DFT results

Formula  Method  Remark  n-type barrier height [eV]  p-type barrier height [eV]
TaIr₃ on top of GaP(100)  r2SCAN with HSE06 band edges  this method failed its lab check  0.87  1.37
Pa-3 CuS2(100) on Pbcn CaB2O4(001)  r2SCAN+rVV10 with HSE06 band edges  this method failed a lab check: a barrier's change between two metals on one substrate  4.77  2.45